Calculated properties

With harmonic transition-state theory on r²SCAN+rVV10//rev-vdW-DF2, we obtain for *SiH₃N(C(CH₃)(NCH₃))(CH₃) → *SiH₂N(C(CH₃)(NCH₃))(CH₃) + *H over Ir(111) (remark: the same calculation in rev-vdW-DF2 missed its lab check on barriers; it probably has a faster way to split; no saddle, as the path falls straight to the products; a reactant or product has no intact minimum; further bonds break past the saddle) a base-10 logarithm of the per-site reverse rate constant in s⁻¹ at 300 °C and unit coverages of 13.1.
With harmonic transition-state theory on RPBE//rev-vdW-DF2, we obtain for the surface reaction CH₃CHCH₂_ads → CH₃CHCH_ads + H_ads on NiAl(110), Al/Ni termination a base-10 logarithm of the per-site reverse rate constant in s⁻¹ at 300 °C and unit coverages of 7.3 and a log10 of the fraction of gas-phase collisions with the surface that lead to reaction at 300 °C of -14.9.
With harmonic transition-state theory on optB88-vdW//rev-vdW-DF2, we obtain for the reaction acac* → CH3CCHC(CH3)O* + O* on Al-terminated θ-CuAl2(001) (acac: acetylacetonate) (remark: the same calculation in rev-vdW-DF2 missed its lab check on barriers) a base-10 logarithm of the per-site reverse rate constant in s⁻¹ at 300 °C and unit coverages of 0.4.
With harmonic transition-state theory on rev-vdW-DF2, we obtain for SiF₄(ads) → SiF₃(ads) + F(ads) on tetragonal MoSi₂(112) (Si termination, F precoverage 14.5 nm⁻²) (periodic surface cell of 1.24 square nanometres) (remark: this method missed its lab check on clean surfaces' barriers; the surface itself rearranges; the layer rearranges into a higher form than its reference, and a lower one may exist; an adsorbed state may be short-lived; the layer has a lower arrangement that the search missed; counts from the reactant's rearranged layer; the top may be too high, as its layer is in a higher form than the reactant's; may include a further rebuilding of the surface; only an estimate, as no saddle converged) a base-10 logarithm of the per-site reverse rate constant in s⁻¹ at 300 °C and unit coverages of -7.9.